Simulation summary

| formula | symmetry | case | theory | remark | highest optical phonon frequency at Γ [1/cm] |
|---|---|---|---|---|---|
| cubic Ba2IrPdO6 | Fm-3m | constrained to the Ba2IrNiO6 lattice | DFT-PBEsol | doubtful; without LO-TO splitting | 653 |
| rhombohedral NaCeS2 | R-3m | constrained to the NaCeSe2 lattice | DFT (LDA) | without LO-TO splitting | 227 |
| tetragonal Rb2SeBr4 | I4/mmm | - | DFT (LDA) | without LO-TO splitting | 189 |
| monoclinic Zn2Ge2Bi3As | C2 | - | DFT (r2SCAN) | without LO-TO splitting | 232 |
| BaFeO3 | Pm-3m | -1.5% biaxial strain in the (001) plane | BEEF-vdW | without LO-TO splitting | 440 |
| AgHfPd2 | P4/mmm | - | MACE-MPA-0 (machine-learned potential) | without LO-TO splitting | 154 |
| Ga2TeSe | P-6m2 | +1.2% uniaxial strain along [11-20] | HSE06+D3 | without LO-TO splitting | 298 |
| tetragonal BaAu2O4 | I41/a | uniaxially strained by +2.4% along [001] | r²SCAN+D3(BJ)-ATM | without LO-TO splitting | 608 |
| cubic MgLaZnIn | F-43m | - | MACE-MPA-0 (machine-learned potential) | without LO-TO splitting | 174 |
| rhombohedral Mo2N | R-3m | at 8 GPa | hybrid DFT (HSE06) | without LO-TO splitting | 689 |
| orthorhombic Ga2AlP3 | Cmc21 | - | DFT-PBEsol | without LO-TO splitting | 432 |
| tetragonal Au2GaAlSe4 | I-42m | - | MACE-MPA-0 (machine-learned potential) | without LO-TO splitting | 318 |
| orthorhombic AgPt2Cu | Pmmm | - | SevenNet-0 (machine-learned potential) | without LO-TO splitting | 189 |
| chalcopyrite ZnSnN2 | I-42d | at 5 GPa | DFT (r2SCAN) | without LO-TO splitting | 685 |
| monoclinic CrCuTe4 | P2/m | +3% equibiaxial strain in (100), other strain components zero | MACE-MPA-0 (machine-learned potential) | without LO-TO splitting | 193 |
| cubic Cr6AlGe | Pm-3 | - | DFT-PBEsol | without LO-TO splitting | 424 |
| tetragonal ScTiCu4In2 | P4/mmm | - | hybrid DFT (HSE06) | without LO-TO splitting | 248 |
| LuHTeSe | Pm | - | PET-MAD-S 1.6+D3(BJ) (machine-learned potential) | without LO-TO splitting | 2374 |
| LaAuPd2 | R3m | on the lattice of LaAuCu2 | hybrid DFT (HSE06) | without LO-TO splitting | 222 |
| tetragonal MgCdSi2P4 | I-4 | (001) plane strained biaxially by -2.4% | PET-MAD-S 1.6 (machine-learned potential) | without LO-TO splitting | 479 |
| wurtzite CdSe | P63mc | +1.12% shear strain between [1-100] and [0001] | DFT (r2SCAN) | without LO-TO splitting | 184 |
| ZrPtO4 | I41md | - | DFT-PBEsol | without LO-TO splitting | 751 |
| CaAuLi | Imm2 | at 4.5 GPa | DFT-PBEsol | without LO-TO splitting | 409 |
| rhombohedral Sr2RuGa | R3m | at 3 GPa | DFT-PBEsol | without LO-TO splitting | 265 |
| trigonal ZrSeTe | P-3m1 | - | BEEF-vdW | without LO-TO splitting | 235 |
| LaIrGe3 | I4mm | - | DFT (r2SCAN) | without LO-TO splitting | 252 |
| tetragonal CuHg2InSe4 | I-4 | +1% equibiaxial strain in (001), other strain components zero | DFT-PBEsol | without LO-TO splitting | 201 |
| trigonal TiP2O6F2 | P-3m1 | (0001) plane strained biaxially by +0.75% | SevenNet-l3i5+D3(BJ) (machine-learned potential) | without LO-TO splitting | 1113 |
| tetragonal AgCu5 | P4/mmm | uniaxially strained by +0.75% along [110] | hybrid DFT (HSE06) | without LO-TO splitting | 223 |
| monoclinic GaAlN2 | C2/m | - | DFT-PBEsol | without LO-TO splitting | 715 |
| tetragonal Hf4AlPb | I422 | - | DFT (r2SCAN) | without LO-TO splitting | 368 |
| orthorhombic La4CuIn3 | Pmm2 | uniaxially strained by +1% along [010], zero transverse strain | DFT (r2SCAN) | without LO-TO splitting | 161 |